Calculated properties

crystal  space group  theory  result
Pd4SrSi12  Im-3  r2SCAN  mean Bader basin volume (Sr) 17.6 Å³; mean Bader basin volume (Pd) 20.2 Å³; mean Bader basin volume (Si) 16.4 Å³
CdSr2Cl6  P2_1/c  r2SCAN+rVV10  mean Bader basin volume (Sr) 18.5 Å³; mean Bader basin volume (Cd) 15.2 Å³; mean Bader basin volume (Cl) 30.0 Å³
Ca2RuIr3Si4  P-4m2  r2SCAN  mean Bader basin volume (Ca) 12.5 Å³; mean Bader basin volume (Ru) 19.7 Å³; mean Bader basin volume (Ir) 25.8 Å³; mean Bader basin volume (Si) 11.4 Å³
Th5Ge4As  I4/m  r2SCAN  mean Bader basin volume (Th) 24.6 Å³; mean Bader basin volume (Ge) 31.8 Å³; mean Bader basin volume (As) 31.2 Å³
L21 InPd2Sc  -  r2SCAN  mean Bader basin volume (Sc) 10.5 Å³; mean Bader basin volume (Pd) 20.7 Å³; mean Bader basin volume (In) 17.7 Å³
LaCa  P-3m1  r2SCAN  mean Bader basin volume (Ca) 29.2 Å³; mean Bader basin volume (La) 47.4 Å³
RaRb2Br4  I-42d  r2SCAN+rVV10  mean Bader basin volume (Rb) 27.7 Å³; mean Bader basin volume (Ra) 32.0 Å³; mean Bader basin volume (Br) 41.5 Å³
Sn3In6Ag  P2_1/m  r2SCAN  mean Bader basin volume (Ag) 22.0 Å³; mean Bader basin volume (In) 25.4 Å³; mean Bader basin volume (Sn) 30.0 Å³